Calculations on atomic sulfur adsorbed on the silicon-terminated (10-12) surface of NbSi2 (1.0 S atoms/nm², most stable site) with rev-vdW-DF2 (remark: this method missed its lab check on pure metals) yield an adsorption energy E_ad of sulfur with μ_S = E(H2S) − E(H2) (gas-phase molecules, E_ad < 0 exothermic) of -2.22 eV. With BEEF-vdW on rescaled rev-vdW-DF2 geometries, we obtain for atomic P on the stepped Ir(211) surface (1.4 P atoms/nm², most stable site) (remark: the same calculation in rev-vdW-DF2 missed its lab check on pure metals) a binding energy of P to the surface with respect to gaseous PH3 minus 3/2 H2 (negative when exothermic) of -2.55 eV. With HSE06-D3(BJ) on r2SCAN+rVV10 geometries, we obtain for a lone Cl2 molecule on free-standing 2D h-BN with an 16-atom vacancy of four rings in a pyrene arrangement, the pore rim of 10 atoms each carrying one H (the relaxed defect's two sides differ, and one is called the upper) (remark: r2SCAN+rVV10 missed its lab check on the few such cases measured; the molecule can also react with the sheet) an adsorption energy (in its physisorption well on the way in from above, negative if bound) of -0.272 eV. With RPBE-D3(0) on r2SCAN+rVV10 geometries, we obtain for one N2 molecule on free-standing graphene with a 16-atom hole (four rings, fused as in pyrene) whose 10 rim atoms are replaced by O (remark: r2SCAN+rVV10 missed its lab check on the few such cases measured) an energy of physisorption (negative if energetically favourable) of -0.117 eV. With HSE06-D3(BJ)//r2SCAN+rVV10, we obtain for the reaction InCl(g) → InCl* (adsorption of a growth species) on clean GaAs(111)A-2×2 (1.66 nm² cell) (remark: not checked against measurements) an E_ads (negative for exothermic adsorption) of -0.83 eV. With RPBE on rescaled rev-vdW-DF2 geometries, we obtain for atomic B on the N-terminated ε-TaN(10-11) surface (1.2 B atoms/nm², most stable site) (remark: the same calculation in rev-vdW-DF2 missed its lab check on pure metals) a binding energy of B to the surface with respect to gaseous BH3 minus 3/2 H2 (negative when exothermic) of -0.11 eV.